## AgCuCdSiTe4 (space group I-4, tetragonal)
SevenNet-l3i5 (machine-learned potential) results
elastic constant C44: 19.99 GPa
ν_H: 0.339
polycrystalline P-wave velocity: 3.258 km/s
aggregate shear-wave velocity V_S: 1.608 km/s
Debye temperature derived from elastic moduli: 172.2 K

## CuIn2 (space group I4/mcm), on the lattice of AuIn2
HSE06 hybrid DFT results
minimum optical phonon frequency ω_min at the Γ point (imaginary modes negative): 46.54 1/cm

## FeIr2Cd3 (space group P4/mmm, tetragonal)
BLYP results
remark: not the ground state; doubtful: it includes the strain energy of another functional's geometry
E_form: 0.28 eV/atom

## In8PAs5Sb2 (space group R3m)
PET-OMAD-S+D3(BJ) (machine-learned potential) results
E_form: -0.07 eV/atom

## MoW2Ru9 (space group P-3m1, trigonal)
r2SCAN meta-GGA results
density: 13.52 g/cm^3
mean nearest-neighbor separation: 2.708 Å
lattice constant a: 5.417 Å
c lattice constant: 6.638 Å
average of the 12 shortest interatomic distances from the W site: 2.709 Å

## TiGaN2 (space group R3m, rhombohedral)
r2SCAN meta-GGA results
N(E) within ~0.2 eV of E_F: 0.319 states/eV per atom

## LiNbO3-type ZnTiO3 (space group R3c), -1.5% biaxial strain in the (0001) plane
HSE06 hybrid DFT results
computed minimum direct band gap: 4.590 eV
expt.: unstrained ZnTiO3 (R-3): band gap = 3.06 eV

## SrCaMgPSb (space group Cmc21)
DFT (PBEsol) results
K_0: 42 GPa

## ScInO3 (space group Pna2_1, orthorhombic)
MACE-MPA-0+D3(BJ) (machine-learned potential) results
Debye temperature derived from elastic moduli: 527.8 K

## Y2PdSn3 (space group Cm)
MACE-MPA-0 (machine-learned potential) results
remark: without LO-TO splitting
highest optical phonon frequency at Γ: 194 1/cm

## MgTiCu4In2 (space group P4/mmm, tetragonal)
DFT-LDA results
computed E_gap: 0.00 eV

## TaPt2 (space group I4/mmm, tetragonal)
HSE06 hybrid DFT results
remark: doubtful: it includes the strain energy of another functional's geometry
E_form: -0.94 eV/atom